When Al3Ta2 [P4/m] is calculated with PET-OMat-S (machine-learned potential), the energy of formation is -0.2 eV/atom. In the lab, Al3Ta2 (phase not stated) shows a formation enthalpy of -94.6 kJ/mol (298 K, Knudsen effusion mass spectrometry).
When CuO6Sr2W [Fm-3m] is calculated with PBE, the energy of formation is -2.2 eV/atom.